Calculated properties

formula  case  theory  remark  result
cation–anion codoped Pca2₁ HfO2 (Y on 6.25% of cation sites, F on 3.12% of anion sites)  mechanically free, single SQS configuration Hf30Y2O62F2, uniform polarization flip, spacer layers turn polar and polar layers turn into spacers  r2SCAN meta-GGA  not checked against measurements; another path to the same state is lower  switching barrier E_b 75.9 meV per formula unit
cation–anion codoped Pca2₁ HfO2 (Al on 6.25% of cation sites, F on 3.12% of anion sites)  stress-free, single Hf30Al2O62F2 special quasirandom structure, collective polarization reversal through the nonpolar tetragonal intermediate  GGA-PBEsol  not checked against measurements; the tetragonal structure is distorted  switching barrier E_b 67.8 meV per formula unit; energy of the polarization-reversed state with respect to the starting state, for a fixed dopant arrangement 23.0 meV per formula unit; P_s along c (ΔP/2) 47.9 μC/cm2
polar orthorhombic (Pca21) HfO2 with In on 18.8% of the cation sites and compensating vacancies on 4.69% of the O sites  mechanically free, single SQS configuration Hf26In6O61, uniform polarization flip, spacer layers turn polar and polar layers turn into spacers  HSE06 on r2SCAN+rVV10 geometries  not checked against measurements  switching barrier E_b 48.1 meV per formula unit
Gd,Sc-codoped polar orthorhombic (Pca2_1) Hf0.5Zr0.5O2 with Gd on 6.25% and Sc on 6.25% of the cation sites and compensating vacancies on 3.12% of the O sites  zero pressure, single Hf14Zr14Gd2Sc2O62 SQS realization, uniform (no nucleation or domain walls) switching via Pbcm with through-plane O displacement past the cations  GGA-PBEsol  not checked against measurements; the polar phase is strongly distorted  switching barrier E_b 158.9 meV per formula unit; energy of the polarization-reversed state with respect to the starting state, for a fixed dopant arrangement 31.6 meV per formula unit; P_s along c (ΔP/2) 72.8 μC/cm2